{"compound": "Y2Se3", "space_group": "C2/c, #15", "system": "(0 1 0)-oriented surface, d_slab = 12.0 Å", "method": "r²SCAN", "surface energy γ [J m-2]": 0.5}